monoclinic Al₃Cu (P2/c) was studied in DFT-r2SCAN, where its mean distance from the Cu site to its 12 nearest neighbours equals 2.742 Å.